Fe9Rh4Pd3 in Pm-3m, double counting: fixed, bands: r2scan, kelvin: 600
functional: r2SCAN+DMFT at 600 K with a fixed double counting, paramagnetic
DMFT gap in the paramagnetic phase: 0.0 eV
maximum single-axis long-lived local moment of the paramagnetic phase from DMFT: 2.75 μB
max. local √⟨m_z²⟩ (DMFT): 2.92 μB

Nb3S4 in P6_3/m
functional: r2SCAN+rVV10
crystallographic density Dx: 5.01 g/cm^3
energy above the lowest-energy combination of other phases: -10 meV/atom
energy of cohesion: 5.97 eV per atom
density of states at the Fermi level: 0.46 per eV per atom